Calculated properties

1. amorphous Si3N4 with 4.3 NH2 and 4.3 NH per nm², reaction N-H* + Hf(NMe2)4 → N-Hf(NMe2)3* + HNMe2 (Hf(NMe2)4 = tetrakis(dimethylamido)hafnium), 1.16 nm² cell: r2SCAN+rVV10 (remark: not checked against measurements; includes a surface proton's move; its edge-sharing tetrahedra may be unusually reactive; one patch of a glass that a learned potential made; the slab has a lower form) ΔE_rxn (separated reactants → adsorbed products) -0.98 eV, reaction energy between isolated reactants and isolated products -0.33 eV, overall reaction energy, separated reactants to separated products (annealed surface) -1.11 eV, ΔE_des (gaseous product) 0.65 eV
2. bare Mo(110) surface, reaction Mo(CO)6 → Mo(CO)6* (between the inhibitors) at a full inhibitor layer of 2,2,6,6-tetramethyl-3,5-heptanedione (enol) (bound by Hthd → C11H19O2* + ½ H2; 1.3 per nm²), lateral cell area: 1.54 nm²: r2SCAN+rVV10 (remark: not checked against measurements) ΔE_rxn (separated reactants → adsorbed products) -4.47 eV
3. dissociation of adsorbed SiH₂ into adsorbed SiH and H on Ru(101̄1): optB88-vdW//rev-vdW-DF2 (remark: not checked against measurements) reaction energy at infinite separation of the adsorbed species -0.81 eV
4. the reaction SiH3Cl* → SiH3* + Cl* on Co/Si-terminated CoSi2(110): rev-vdW-DF2 (remark: not checked against measurements) reaction energy at infinite separation of the adsorbed species -0.94 eV
5. BF* + * → B* + F* on Ir(211), with * a surface site: r2SCAN+rVV10//rev-vdW-DF2 (remark: not checked against measurements) reaction energy at infinite separation of the adsorbed species 0.82 eV
6. dissociation of adsorbed AlH(N(CH₃)₃) into adsorbed AlH and adsorbed N(CH₃)₃ on Al/Co-terminated CoAl(110): rev-vdW-DF2 (remark: this method puts whole depositions too far uphill) reaction energy at infinite separation of the adsorbed species 0.53 eV
7. bare Cu(111) surface, reaction Si(nBu)(OH)3 → C4H11O3Si* + H* (by C-H scission; Si(nBu)(OH)3 = butyltrihydroxysilane), lateral cell area: 0.88 nm²: r2SCAN+rVV10 (remark: not checked against measurements) ΔEr for forming the adsorbed products from the non-interacting reactants, with the surface annealed -0.45 eV
8. amorphous HfO2 with 6.7 OH per nm², reaction O-H* + Hf(MeCp)2Me(OMe) → O-Hf(MeCp)2Me* + MeOH (Hf(MeCp)2Me(OMe) = methoxo(methyl)bis(methylcyclopentadienyl)hafnium) at a full inhibitor layer of aniline (bound by aniline + OH* → C6H6N* + H2O; 4.2 per nm²), less one molecule per cell,, 1.19 nm² cell: optB88-vdW//r2SCAN+rVV10 (remark: not checked against measurements; a surface atom is drawn up, over an unknown barrier; one patch of a glass that a learned potential made) ΔE_rxn (separated reactants → adsorbed products) 0.35 eV, reaction energy between isolated reactants and isolated products 0.82 eV
9. CF₃CCHC(CF₃)O* → CF₃CCHC(CF₂)O* + F* on the Al-terminated θ-CuAl₂(001) surface: RPBE//rev-vdW-DF2 (remark: not checked against measurements; the surface itself rearranges) reaction energy at infinite separation of the adsorbed species -1.84 eV
10. the reaction BO* → B* + O* on Al-terminated Al3Ta(110): rev-vdW-DF2 (remark: not checked against measurements) reaction energy at infinite separation of the adsorbed species 0.76 eV
11. reaction CH₃NCH₂* + O* → CH₃NCH* + OH* on the W(110) surface: rev-vdW-DF2 (remark: not checked against measurements) reaction energy at infinite separation of the adsorbed species 0.58 eV
12. OH-terminated amorphous SiO₂ (4.1 OH nm⁻²), reaction O-H* + Ru(EtCp)2 → O-Ru(EtCp)* + EtCpH (Ru(EtCp)2 = bis(ethylcyclopentadienyl)ruthenium) at a full inhibitor layer of HCOOH (bound by HCOOH + OH* → CHO2* + H2O; 4.1 per nm²), less one molecule per cell,, lateral cell area: 1.45 nm²: HSE06-D3(BJ)//r2SCAN+rVV10 (remark: not checked against measurements; one patch of a glass that a learned potential made; the slab has a lower form) ΔE_rxn (separated reactants → adsorbed products) 1.68 eV, reaction energy between isolated reactants and isolated products 1.75 eV
13. the reaction Al(CH2CHCH2)(C2H5)2* → Al(C2H5)2* + CH2CHCH2* on Al/Rh-terminated RhAl(110): optB88-vdW//rev-vdW-DF2 (remark: this method puts whole depositions too far uphill) reaction energy at infinite separation of the adsorbed species -0.30 eV
14. surface reaction cyclo[C(CHCH₃)CHCHCHCH](ads) → cyclo[C(CHCH₂)CHCHCHCH](ads) + H(ads) on Rh(211): optB88-vdW//rev-vdW-DF2 (remark: not checked against measurements) reaction energy at infinite separation of the adsorbed species -0.28 eV
15. elementary step SiCl₂F* → SiCl₂* + F* on Si-terminated MoSi₂(101̄1) (hexagonal phase): rev-vdW-DF2 (remark: not checked against measurements) reaction energy at infinite separation of the adsorbed species -0.24 eV
16. the reaction SiHF2* → SiF2* + H* on Si-terminated C54-TiSi2(111): optB88-vdW//rev-vdW-DF2 (remark: not checked against measurements) reaction energy at infinite separation of the adsorbed species -0.06 eV
17. clean TiN (100) facet, reaction MoO2Cl2 → MoO2Cl* + Cl* at a full inhibitor layer of butyltrihydroxysilane (bound by Si(nBu)(OH)3 → SiC4H11O3* + ½ H2; 5.6 per nm²), less one molecule per cell,, lateral cell area: 1.78 nm²: optB88-vdW//r2SCAN+rVV10 (remark: not checked against measurements) ΔE_rxn (separated reactants → adsorbed products) -0.49 eV
18. amorphous Al2O3 with 7.2 OH per nm², reaction O-H* + PH2(tBu) → O-PH(tBu)* + H2 (PH2(tBu) = (tert-butyl)phosphine), 1.11 nm² cell: ωB97M-V//r2SCAN+rVV10 (remark: not checked against measurements; one patch of a glass that a learned potential made; the slab has a lower form) ΔE_rxn (separated reactants → adsorbed products) -0.58 eV, reaction energy between isolated reactants and isolated products -0.51 eV, ΔE_des (gaseous product) 0.07 eV
19. SiF2I2* dissociation to SiFI2* + F* on Si-terminated IrSi(011) (cell axes ordered b < a < c): optB88-vdW//rev-vdW-DF2 (remark: not checked against measurements) reaction energy at infinite separation of the adsorbed species -1.57 eV
20. AlH₃I* → AlH₂I* + H* step on the Al-terminated γ-TiAl(110) slab: optB88-vdW//rev-vdW-DF2 (remark: this method puts whole depositions too far uphill; a bond is so stretched that an adsorbate may be little more than its pieces) reaction energy at infinite separation of the adsorbed species -0.26 eV
21. NiSi(111), Ni/Si-terminated: cyclo[C(CH₂CH₃)(SiI₂)CHCHCHCH]* → cyclo[C(CH₂CH₃)(SiI)CHCHCHCH]* + I*: rev-vdW-DF2 (remark: not checked against measurements) reaction energy at infinite separation of the adsorbed species -0.47 eV
22. silicon (100)-(2×1) with a single hydrogen on each dimer atom, etch step (*Si)SiF3 → *SiF + SiF2(g) (SiF2 leaving; once the site has reacted with 2 HF), lateral cell area of 1.18 nm²: rev-vdW-DF2//r2SCAN+rVV10 (remark: r2SCAN+rVV10 missed its lab check on desorption) reaction energy to the separated products 1.82 eV, energy to desorb the gaseous product 0.30 eV
23. hydrogenated silicon-rich silicon nitride (SRN, a-SiN:H, H atomic fraction 13%) represented by Si₅₂N₅₆H₁₆, reaction Si-N + H2 → Si-H + H-N of one molecule with one Si-N bond, for cleavage of one 1.79 Å bond selected for a low saddle-point energy, between the attacked Si (bonded to 2 N, 2 Si) and the leaving N (bonded to 3 Si, at 112° and 115° to the bond): r2SCAN+rVV10 (remark: this method missed its lab check on reaction energies; the glass is a bond-switching model; the attacked bond doesn't fully break) reaction energy relative to the gas-phase molecule and the pristine glass (negative = exothermic) 0.66 eV
24. reaction cyclo[C(C)CHCHCHCH]* → CHCHCHC(C)CH* on Ni-terminated δ-Ni2Si(100) (axes b < a < c): RPBE//rev-vdW-DF2 (remark: not checked against measurements) reaction energy at infinite separation of the adsorbed species 0.85 eV